Simulation summary

Co3Si in Fm-3m, No. 225, transition: Curie by r2SCAN linear response → mean-field T_C from linear-response exchange parameters 1439 K, θ_CW (linear response) 1409 K, energy width of the spin-wave dispersion from a linear-response (LR) calculation 898 meV